crystal & case & theory & remark & ω_harm (intensity-weighted mean) [cm⁻¹] \\
\hline
α-cristobalite SiO2(101) with 4.9 single silanols per nm² & band of the Si-O stretch of OH bonded to Si (mixed with the bend of OH bonded to Si; motion of the slab's own bonds; the higher in wavenumber of 2 such; 4 modes per cell), 1.6 nm² cell & r2SCAN+rVV10 & such values missed their lab check in r2SCAN+rVV10 & 953 \\